## diamond-cubic Ge, Cᵢ, overall spin moment 1 μB when the defect charge is +1, 0 μB when it is 0
HSE06 + one-dimensional multiphonon theory results
remark: the spin is unsure; from an extrapolated curve; such values missed their lab check badly, and real capture can be far faster
σp (direct multiphonon, 300 K, q = 0): 6.3e-15 cm²
σp (direct multiphonon, 150 K, q = 0): 1.2e-14 cm²
σp (direct multiphonon, 450 K, q = 0): 4.3e-15 cm²
hole capture coefficient Cp at 300 K by direct multiphonon capture, initial charge state 0: 1.2e-07 cm³/s
thermal activation energy of σp near 300 K, hole capture by the defect in charge state 0: -0.02 eV

## a rearranged form of fluorinated β-Ga2O3(010), with terminal F and bridging F, after replacing 1.5 O per nm² by 2 F each, 1.37 nm² cell
r²SCAN+rVV10 results
energy of the highest occupied electronic state in the slab's upper half, with the vacuum level at zero: -9.29 eV
vacuum-referenced CBM projected on the upper half of the slab: -5.87 eV